Calculated properties

According to HSE, V<sub>In</sub><sup>0</sup> (site 1 of 2) in trigonal ordered Sc<sub>0.375</sub>In<sub>0.25</sub>Al<sub>0.375</sub>N in P3m1, trigonal (48-atom supercell, elemental reference states) (remark: doubtful: it includes the strain energy of another functional's geometry) has a defect formation enthalpy ΔH<sub>f</sub> of 6.21 eV.
According to HSE06+D3(BJ), V<sub>Se</sub><sup>0</sup> (site 7 of 8) in trigonal PtSnTa<sub>2</sub>Se<sub>8</sub> in P3m1, trigonal (36-atom supercell, elemental reference states) (remark: doubtful: it includes the strain energy of another functional's geometry) has a defect formation enthalpy ΔH<sub>f</sub> of 2.90 eV.
At the PET-OMat-S (machine-learned potential) level, V<sub>Ga</sub><sup>0</sup> (site 3 of 3) in monoclinic ordered In<sub>0.25</sub>Ga<sub>0.75</sub>P<sub>0.75</sub>As<sub>0.25</sub> in Pm, monoclinic (32-atom supercell, elemental reference states) shows a defect formation enthalpy ΔH<sub>f</sub> of 3.70 eV.
According to HSE, V<sub>Hg</sub><sup>0</sup> in tetragonal K<sub>2</sub>HgSnSe<sub>4</sub> in I-42m, tetragonal (32-atom supercell, elemental reference states) (remark: doubtful: it includes the strain energy of another functional's geometry) has a defect formation enthalpy ΔH<sub>f</sub> of 2.89 eV.
At the rVV10 level, V<sub>O</sub><sup>0</sup> in monoclinic SrPb<sub>2</sub>O<sub>2</sub>Cl<sub>2</sub> in C2/m, monoclinic (28-atom supercell, elemental reference states) shows a defect formation enthalpy ΔH<sub>f</sub> of 3.99 eV.
According to r²SCAN, V<sub>Mg</sub><sup>0</sup> in tetragonal BaMg<sub>2</sub>Bi<sub>2</sub> in I4/mmm, tetragonal (45-atom supercell, elemental reference states) (remark: doubtful) has a defect formation enthalpy ΔH<sub>f</sub> of 1.61 eV.
At the r²SCAN+D3(BJ) level, V<sub>S</sub><sup>0</sup> (site 5 of 5) in trigonal ordered Hf<sub>0.75</sub>Zr<sub>0.25</sub>S<sub>1.25</sub>Se<sub>0.75</sub> in P3m1, trigonal (36-atom supercell, elemental reference states) shows a defect formation enthalpy ΔH<sub>f</sub> of 4.49 eV.
At the SOGGA level, V<sub>Cu</sub><sup>0</sup> (site 2 of 2) in rhombohedral BaNiCu<sub>2</sub> in R3m, rhombohedral (32-atom supercell, elemental reference states) (remark: doubtful: it includes the strain energy of another functional's geometry) shows a defect formation enthalpy ΔH<sub>f</sub> of 1.07 eV.
According to vdW-DF, a neutral O vacancy (site 1 of 2) in Sc2PbZrO6 in R3 (30-atom cell, from the pure elements) (remark: doubtful: it includes the strain energy of another functional's geometry) has a defect formation enthalpy ΔH<sub>f</sub> of 6.65 eV.
According to HSE, V<sub>Zn</sub><sup>0</sup> (site 2 of 2) in monoclinic MnZn<sub>2</sub>O<sub>3</sub> in Cc, monoclinic (36-atom supercell, elemental reference states) (remark: doubtful: it includes the strain energy of another functional's geometry) has a defect formation enthalpy ΔH<sub>f</sub> of 4.28 eV.
According to N12, Sb<sub>In</sub><sup>0</sup> (4-fold site) in rhombohedral AgIn<sub>4</sub>SbSe<sub>8</sub> in R3m, rhombohedral (28-atom supercell, elemental reference states) (remark: doubtful: it includes the strain energy of another functional's geometry) has a defect formation enthalpy ΔH<sub>f</sub> of 0.75 eV.
At the GGA-PBEsol level, V<sub>S</sub><sup>0</sup> (site 3 of 5) in a sheet of Pt<sub>3</sub>TeS<sub>5</sub> (27-atom supercell, elemental reference states) shows a defect formation enthalpy ΔH<sub>f</sub> of 2.00 eV.